Simulation summary

rev-vdW-DF2 run on scission of CH₂N* into HCN* and H* on the (011) face of PtSi terminated by Si (axes b < a < c) (remark: this method missed its lab check) finished: transition-state energy relative to the adsorbed reactant = 1.08 eV
rev-vdW-DF2 run on fragmentation of adsorbed Ta(CH₃)₂Cl₂ into Ta(CH₃)Cl₂ and CH₃ adspecies on Al-terminated Al₃Ta(110) (remark: this method missed its lab check) finished: transition-state energy relative to the adsorbed reactant = 0.58 eV
RPBE//rev-vdW-DF2 run on elementary step *AlO → *Al + *O on Mo(110) (remark: the saddle has no imaginary mode on a rigid slab) finished: transition-state energy relative to the adsorbed reactant = 0.15 eV
rev-vdW-DF2 run on reaction chd* → cyclo[CH2CHCHCHCHCH]* + H* on Al-terminated γ-TiAl(110), chd: 1,3-cyclohexadiene (remark: this method missed its lab check) finished: transition-state energy relative to the adsorbed reactant = 0.78 eV, transition-state energy relative to the gas-phase reactant = 0.13 eV
optB88-vdW//rev-vdW-DF2 run on loss of the cyclo-CCHCHCHCH ligand from Ir(cyclo-CCHCHCHCH)(CO)₂* to the Ir(111) surface, leaving Ir(CO)₂* (remark: the same calculation in rev-vdW-DF2 missed its lab check) finished: transition-state energy relative to the adsorbed reactant = 0.74 eV
r2SCAN+rVV10//rev-vdW-DF2 run on SiClCH₃* → CH₃* + SiCl* on Ni/Si-terminated NiSi(111) (remark: the same calculation in rev-vdW-DF2 missed its lab check) finished: transition-state energy relative to the adsorbed reactant = 0.96 eV
RPBE//rev-vdW-DF2 run on the reaction HCO* → CH* + O* on Al/Rh-terminated RhAl(110) finished: transition-state energy relative to the adsorbed reactant = 1.31 eV
r2SCAN+rVV10//rev-vdW-DF2 run on loss of one H atom from adsorbed CHCHCHCO to the Ru(0001) surface, leaving CCHCHCO* and H* (remark: the same calculation in rev-vdW-DF2 missed its lab check) finished: transition-state energy relative to the adsorbed reactant = 0.26 eV
r2SCAN+rVV10//rev-vdW-DF2 run on elementary step 1,3-cyclohexadiene* → cyclo[CH₂CHCHCHCHCH]* + H* over Ni(111), chd: 1,3-cyclohexadiene (remark: the same calculation in rev-vdW-DF2 missed its lab check) finished: transition-state energy relative to the adsorbed reactant = 0.11 eV, transition-state energy relative to the gas-phase reactant = -1.85 eV
r2SCAN+rVV10//rev-vdW-DF2 run on SiN* + * → N* + Si* on Al-terminated θ-CuAl₂(001), with * a surface site (remark: the same calculation in rev-vdW-DF2 missed its lab check; the saddle has no imaginary mode on a rigid slab) finished: transition-state energy relative to the adsorbed reactant = 0.48 eV
r2SCAN+rVV10//rev-vdW-DF2 run on loss of the CF₃C(O)CC(CF₃)O ligand from adsorbed Rh(CF₃C(O)CC(CF₃)O)(CO)₂, giving Rh(CO)₂* + CF₃C(O)CC(CF₃)O*, on Rh(111) (remark: the same calculation in rev-vdW-DF2 missed its lab check; the barrier may be far too high, as the path may not begin at the reactant's lowest pose; the slab's lower magnetic state isn't used) finished: transition-state energy relative to the adsorbed reactant = 0.79 eV
optB88-vdW//rev-vdW-DF2 run on dissociation of adsorbed CH₂NH into adsorbed CH₂N and H on the N/Ti-terminated TiN(100) surface (remark: the same calculation in rev-vdW-DF2 missed its lab check) finished: transition-state energy relative to the adsorbed reactant = 1.18 eV, transition-state energy relative to the gas-phase reactant = 0.08 eV
optB88-vdW//rev-vdW-DF2 run on dissociation of adsorbed AlH(CH₃)Cl into adsorbed AlH(CH₃) and Cl on the Al/Sc-terminated Al₃Sc(111) surface (remark: the same calculation in rev-vdW-DF2 missed its lab check) finished: transition-state energy relative to the adsorbed reactant = 0.04 eV, transition-state energy relative to the gas-phase reactant = -1.68 eV
rev-vdW-DF2 run on dissociation of adsorbed CH₃NHCCH into adsorbed CH₃NCCH and H on the Al/Co-terminated CoAl(110) surface (remark: this method missed its lab check) finished: transition-state energy relative to the adsorbed reactant = 0.81 eV, transition-state energy relative to the gas-phase reactant = -2.50 eV
r2SCAN+rVV10//rev-vdW-DF2 run on the reaction CH3I* → CH3* + I* on Si-terminated C54-TiSi2(111) (remark: the same calculation in rev-vdW-DF2 missed its lab check) finished: transition-state energy relative to the adsorbed reactant = 0.88 eV, transition-state energy relative to the gas-phase reactant = 0.29 eV
RPBE//rev-vdW-DF2 run on the reaction SiF3CH3* → SiF2CH3* + F* on Si-terminated Mo3Si(110) (remark: the reactant is unbound in this method, so this means little) finished: transition-state energy relative to the adsorbed reactant = 1.12 eV